Simulation summary

Q: What does AM05 give for Zn4HgTe5 (R3m, No. 160)?
A: The effective mass of electrons is 0.05 m_0.